Computed values

HSE06 predicts that S substituting for Se in Sn3SeTe2 [P-3m1] (1 in 4) (remark: doubtful: the cells may differ in a second way, such as a distortion that only some of them made, so their differences needn't come from the stated change) has a calculated maximum gap around the Fermi energy of 0.370 eV and a calculated electronic gap between occupied and empty levels of 0.370 eV.